Calculated properties

At the ωB97X-D3(BJ) level, gaseous Hf(OMe)4(py) (name: tetramethoxo(pyridine)hafnium) shows a shortest Hf-O distance (center to ligand) of 1.941 Å, a longest Hf-O distance (center to ligand) of 1.985 Å, a Hf-N distance of 2.435 Å, a smallest N-Hf-O angle of 80 degrees, a largest N-Hf-O angle of 177 degrees and a smallest O-Hf-O angle of 98 degrees.